| formula | space group | case | method | remark | first (lowest) phonon-scattering resonance frequency, from phase shifts, whether sharp or broad [THz] |
|---|---|---|---|---|---|
| ZnInGaO4 | R3m | V on Zn's site, ordered model, charge +3 | HSE06 (partly with r²SCAN force constants) + T-matrix | not checked against measurements; the defect's scattering is probably a little low; a charged defect's resonance can depend on the cell's size; the real, disordered material conducts heat much less well | 2.1 |
| zincblende InP | #216 | C-for-In substitution (CIn), neutral, off-center C, 1 unpaired electron | HSE06 (partly with r²SCAN force constants) + T-matrix | not checked against measurements; leaves out scattering by the defect's spin or reorientation | 3.1 |